Computed values

| Formula | Symmetry | Case | Theory | Result |
|---|---|---|---|---|
| IrIn2 | Fddd | +1.6% biaxial strain in the (010) plane | DFT (PBE) | density of states within about 0.4 eV of the Fermi level 0.558 states/eV per atom; energy relative to the unstrained cell 5.501 meV/atom; mean in-plane stress, positive in tension 2.657 GPa |
| Mg3SeTe2 | #156 | - | PBE+D3(BJ) | hole mass (harmonic mean over directions) 0.456 m_e; shear modulus (Hill average) 12.50 GPa; Young's modulus (Hill average) 34.00 GPa; elastic constant C11 61.32 GPa; elastic constant C12 31.68 GPa |